Simulation summary

Ti3Co4In (P4/mmm) was studied in r2SCAN, where its abs(CQ) for In equals 23.0 MHz and its max. NQR freq. (In) equals 3.83 MHz.

Within r2SCAN, Zr₃PtO (Cmcm) is found to have an interband imaginary permittivity ε″ at 0.5 eV of 60, an interband imaginary permittivity ε″ at 0.75 eV of 33, an interband imaginary permittivity ε″ at 1 eV of 35, an interband imaginary permittivity ε″ at 1.25 eV of 26, an interband imaginary permittivity ε″ at 1.5 eV of 28 and an interband imaginary permittivity ε″ at 2 eV of 23.

PbGa₂I₂Br₂ (C2/m) was studied in r2SCAN shifted to the HSE06 gap + spin-orbit coupling, where its index of refraction at 41° to the a-axis for a wavelength of 589 nm equals 2.63, its index of refraction for b-polarized light (589 nm) equals 2.96 and its refractive index at 589 nm at 11° to the c axis equals 2.97.

Within r2SCAN, Ba₂AlNbO₆ (barium aluminum niobate) (Fm3̄m) is found to have an E above hull of 10 meV per atom, an atomisation energy per atom of 6.34 eV/atom and a density of 6.42 g cm⁻³.

Within r2SCAN, CuAu₃Ge (P2₁/m) is found to have a resistivity × MFP, worst axis of 26.6 ×10⁻¹⁶ Ω m².

ScMgZn₁₇ (R3m) was studied in r2SCAN, where its interband imaginary permittivity ε″ at 0.5 eV equals 172, its interband imaginary permittivity ε″ at 0.75 eV equals 103, its interband imaginary permittivity ε″ at 1 eV equals 59, its interband imaginary permittivity ε″ at 1.25 eV equals 41, its interband imaginary permittivity ε″ at 1.5 eV equals 36 and its interband imaginary permittivity ε″ at 2 eV equals 38.

Within r2SCAN, PtGa (Pnma) is found to have an interband imaginary permittivity ε″ at 0.5 eV of 25, an interband imaginary permittivity ε″ at 0.75 eV of 14, an interband imaginary permittivity ε″ at 1 eV of 14, an interband imaginary permittivity ε″ at 1.25 eV of 11, an interband imaginary permittivity ε″ at 1.5 eV of 11 and an interband imaginary permittivity ε″ at 2 eV of 15.

Within r2SCAN, PdPtGe2 (P21/m) is found to have a Re(ε) at 633 nm of 5.0 and an absorptive part ε2 of the complex permittivity for 633 nm light of 21.

Ba₂MoF₈ (C2/m) was studied in r2SCAN+U, where its abs(CQ) for Mo equals 7.18 MHz and its max. NQR freq. (Mo) equals 1.96 MHz.

RbLiRhF₆ (P312) was studied in HSE06, where its maximum absolute local magnetic moment on Rh (atomic-sphere integration) equals 0.63 μB.

Within r2SCAN, orthorhombic RbH₂AsO₄ is found to have an average volume per atom of 14 Å³/atom.

Mg₃NiO₄ (Cmmm) was studied in r2SCAN+U shifted to the HSE06 gap, where its static index of refraction (electronic only) equals 1.78, its clamped-ion dielectric permittivity ε(∞) equals 3.17, its refractive index at a wavelength of 589 nm equals 1.80, its Δn(λ → ∞) equals 0.002, its birefringence at a wavelength of 589 nm equals 0.002 and its Abbe value equals 51.

Cr₂Ni₉Zn (P4/mmm) was studied in r2SCAN, where its interband imaginary permittivity ε″ at 3 eV equals 16 and its interband imaginary permittivity ε″ at 5 eV equals 5.8.

Within r2SCAN, Ta6RhIr5 (Immm) is found to have an unscreened free-carrier plasma energy ħω_p of 6.82 eV, a lowest bare plasma energy over all polarisations of 6.14 eV, a lowest volume plasmon energy Ep of 14.66 eV, a solar absorptance at zero transmittance of 38 %, a daylight transmission at 10 nm thickness of 19 % and a width of the photon-energy range with hyperbolic dispersion of 0.00 eV.

Within r2SCAN shifted to the HSE06 gap, Li₂LaGdF₈ (I4̄) is found to have an ordinary refractive index at 589 nm of 1.48 and a c-axis refractive index at 589 nm of 1.49.

Mg₂Ni₂RuZn₅ (P4/mbm) was studied in r2SCAN, where its nearest-neighbour bond length d(Ni–Zn) equals 2.39 Å, its nearest-neighbour bond length d(Mg–Ni) equals 2.49 Å and its nearest-neighbour bond length d(Ru–Zn) equals 2.66 Å.